DFT results

Hf3O (R-3c, #167), (11-23) surface | r2SCAN meta-GGA | E_surf: 1.99 J/m2
PbNi7Ta16O48 (P-1), (101) surface | r²SCAN+U | E_surf: 1.24 J/m2
ZrNiGe2 (P4/nmm, #129), (001) surface, without spin polarization | GGA-PBEsol | E_surf: 1.52 J/m2
Bi5TiNbWO15 (C2, #5), (91-1) surface | r2SCAN meta-GGA | E_surf: 0.79 J/m2
Cu3Au4 (I4/mmm, #139), (105) surface | RPBE | E_surf: 0.75 J/m2
Hf3Zn3N (Fd-3m, #227), (111) surface | r²SCAN+rVV10 | E_surf: 2.17 J/m2
filled skutterudite LaRu4As12, (301) surface | r2SCAN meta-GGA | E_surf: 1.30 J/m2
Mg16Sn8Ge8AsP31 (P1, #1), (021) surface | r2SCAN meta-GGA | E_surf: 0.83 J/m2
Ag2MoO4 (Fd-3m), (210) surface | r2SCAN meta-GGA | E_surf: 0.48 J/m2
Ta2PtBe2 (P4/mbm), (111) surface | r2SCAN meta-GGA | E_surf: 2.94 J/m2
SrIr2O6 (Pnma, #62), (010) surface | r2SCAN meta-GGA | E_surf: 1.11 J/m2
ZnGeTeO6 (P-31c), (11-23) surface | r2SCAN meta-GGA (remark: may be polar) | E_surf: 1.14 J/m2
ordered CsSe0.5S0.5 (Imm2, #44), (011) surface | r2SCAN meta-GGA | E_surf: 0.09 J/m2
TiW3B4 (Amm2, #38), (211) surface | r2SCAN meta-GGA | E_surf: 2.76 J/m2
Cu21Ag19 (P1), (001) surface | r2SCAN meta-GGA | E_surf: 1.01 J/m2
GdMoO4F (P21/c, #14), (100) surface | r2SCAN meta-GGA | E_surf: 0.55 J/m2
ScIrAl5 (P4/mmm, #123), (101) surface | r2SCAN meta-GGA | E_surf: 1.61 J/m2
hexagonal WSi2 (P6222, #180), (10-12) surface | r2SCAN meta-GGA | E_surf: 2.01 J/m2
Zn16Si16Sb31N (C2, #5), (201) surface | r2SCAN meta-GGA (remark: may be polar) | E_surf: 0.64 J/m2
Sc4O5 (I4/m, #87), (101) surface | r2SCAN meta-GGA | E_surf: 1.50 J/m2
CuPdS2 (Pmna), (011) surface | r2SCAN meta-GGA | E_surf: 0.58 J/m2
ScPd (Pm-3m, #221), (111) surface | r²SCAN+rVV10 | E_surf: 1.69 J/m2
Sr2Zn2In (C2/c, #15), (010) surface | r2SCAN meta-GGA | E_surf: 0.70 J/m2
ZrTiPd (Amm2, #38), (113) surface | r2SCAN meta-GGA | E_surf: 1.82 J/m2
VCr2C (Cmcm, #63), (130) surface, without spin polarization | r2SCAN meta-GGA | E_surf: 3.14 J/m2
Sc5Ga2Sb (Cmcm, #63), (001) surface | r²SCAN+rVV10 | E_surf: 1.41 J/m2
Sr4Zr3TiO12 (P-1), (110) surface | r2SCAN meta-GGA | E_surf: 1.23 J/m2
LaNi6Si4 (P-6m2, #187), (10-11) surface, without spin polarization | r2SCAN meta-GGA | E_surf: 1.60 J/m2
Bi3Se2 (R-3m, #166), (01-12) surface | r²SCAN+rVV10 | E_surf: 0.29 J/m2
Gd2C (R-3m, #166), (0001) surface | r²SCAN+rVV10 | E_surf: 0.76 J/m2
Li2MgGeO4 (Pc, #7), (10-2) surface | r2SCAN meta-GGA | E_surf: 1.18 J/m2
AgCuHgSnTe4 (I-4), (101) surface | r²SCAN+rVV10 | E_surf: 0.42 J/m2